{"formula": "monoclinic HfO2", "sg": "P21/c, monoclinic", "case": "C incorporated on the O sublattice (CO), at the O site with 4 Hf neighbors (average distance 2.20 Å), spin moment 0 μB in the 0 charge state and 1 μB in the -1 charge state", "xc": "HISS", "remark": "one charge is never the lowest (negative U); a lower electronic state was found; such values missed their lab check", "vertical excitation energy from the defect level to the CBM, initial charge state -1 [eV]": 5.23}